low-density a-InGaZnO4 model with ρ = 5.53 g·cm⁻³, O atom (neighbours Zn at 1.95 Å (which has 4 O), In at 2.17 Å (3 O), In at 2.19 Å (5 O), In at 2.25 Å (5 O); 2.82 Å from the defect) at an O vacancy holding one H (charge 0; as H on metal; the missing O was bonded to 4 In; nearest metals In at 2.2 Å, In at 2.3 Å, In at 2.6 Å, In at 2.7 Å and Ga at 3.6 Å)
functional: LAK on r²SCAN geometries
remark: a learned potential made the glass; this form is never the stable one in HSE06
site-projected s spin magnetisation (PAW sphere): 0.010 electrons
atomic p spin population (PAW sphere): 0.094 electrons

non-crystalline In-Ga oxide of metal composition In:Ga = 1:5, Ga atom (neighbours O at 1.79, 1.83, 1.85 and 1.90 Å; nearest metal Ga at 2.89 Å; 3.77 Å from the defect) at an O vacancy holding one H (charge 0; as H on metal; the missing O was bonded to 1 In and 2 Ga; nearest metals Ga at 1.7 Å, In at 1.9 Å, Ga at 2.3 Å, Ga at 3.3 Å and In at 3.4 Å)
functional: HSE06 on r²SCAN geometries
remark: a learned potential made the glass; this form is never the stable one in HSE06
site-projected s spin magnetisation (PAW sphere): 0.004 electrons
atomic p spin population (PAW sphere): 0.004 electrons
spin-up minus spin-down d occupation in the atom's PAW sphere: 0.001 electrons

a-In–Ga–Zn–O with cation ratio In:Ga:Zn = 2:3:1, Ga atom (neighbours O at 1.84, 1.87, 1.88 and 1.88 Å; nearest metal Ga at 3.23 Å; 4.31 Å from the defect) at an O vacancy with one H 4.0 Å away (charge 0; as H on metal; the missing O was bonded to 2 In and 2 Ga; the metals nearest to the vacant site are In at 1.7 Å, Zn at 1.8 Å, Ga at 2.2 Å, Ga at 3.2 Å and Ga at 3.6 Å)
functional: HSE06 on r²SCAN geometries
remark: a learned potential made the glass; it may ionize in a larger cell; this form is never the stable one in HSE06
site-projected s spin magnetisation (PAW sphere): 0.005 electrons
atomic p spin population (PAW sphere): 0.004 electrons
spin-up minus spin-down d occupation in the atom's PAW sphere: 0.001 electrons

a-In–Ga–Zn–O with cation ratio In:Ga:Zn = 4:1:1, In atom (neighbours O at 2.03, 2.09, 2.10, 2.17 and 2.22 Å; nearest metal In at 3.14 Å; 2.25 Å from the defect) at an O vacancy with one H 2.9 Å away (charge 0; as H on metal; the missing O was bonded to 3 In and 1 Zn; the metals nearest to the vacant site are In at 2.1 Å, In at 2.2 Å, Zn at 2.3 Å, In at 2.3 Å and In at 3.6 Å)
functional: r2SCAN
remark: a learned potential made the glass; it may ionize in a larger cell; this form is never the stable one in HSE06
site-projected s spin magnetisation (PAW sphere): 0.009 electrons
atomic p spin population (PAW sphere): 0.008 electrons
spin-up minus spin-down d occupation in the atom's PAW sphere: 0.004 electrons